Simulation summary

Compound  Space group  System  Method  Remark  Result
HgCd5S3Te3  P3m1, trigonal  -  Stillinger-Weber (force field)  without LO-TO splitting  highest-frequency Γ mode without LO–TO splitting 347 1/cm
Sc2InN3  Immm  -1.2% biaxial strain in the (001) plane  PBEsol  -  lowest optical-branch frequency at the BZ center (negative for an imaginary mode) 136.0 1/cm; mean clamped-ion dielectric constant 9.482; n_avg (long-wavelength limit, mean over directions) 3.079
SiGe  P3m1  -  GW (G₀W₀@PBEsol)  -  calculated minimum direct band gap 0.881 eV
MoVAs2  P3m1, trigonal  -  LDA  -  calculated band gap 0.00 eV